{"formula": "low-density a-InGaZnO4 containing one V_O, ρ = 4.75 g cm⁻³", "case": "31 sampled sites that can trap electrons, Fermi level at the conduction band minimum", "xc": "HSE06 hybrid DFT", "remark": "a learned potential made the glass; not checked against measurements", "share of sites whose stable charge is 0 [%]": 81, "share of sites whose stable charge is +2 [%]": 19}